formula  symmetry  case  functional  remark  reduction of the lattice thermal conductivity at 300 K [%]  added thermal resistivity at 300 K [m K/kW]
ZnInGaO4  No. 160  Si(O) center, Si_O in an ordered model, O site with 1 Zn / 3 In nearest neighbours, defect charge +4, Si displaced from the lattice site, interstitial-plus-vacancy-like, phonon–free-carrier scattering omitted, 1×10²⁰ cm⁻³, averaged over crystal directions  r2SCAN + T-matrix and Boltzmann transport  this method missed its lab check on dopants that give free carriers; the defect's scattering is probably a little low; the real, disordered material conducts heat much less well; probably a little high, from the phonon mesh; rough, as an atom is too loosely held to be harmonic  53  47
3C-SiC  -  Fe(C) center, charge state +3, 3 unpaired electrons, off-site Fe resembling a vacancy-interstitial pair, free-carrier scattering neglected, defect concentration 1 × 10²⁰ cm⁻³  HSE06 (partly with r2SCAN force constants) + T-matrix and Boltzmann transport  the same calculation in r2SCAN missed its lab check on dopants that give free carriers; the defect's scattering is probably a little low; leaves out scattering by the defect's spin or reorientation; may not be converged in the phonon mesh; from a small supercell, whose images affect the defect strongly  67  3.7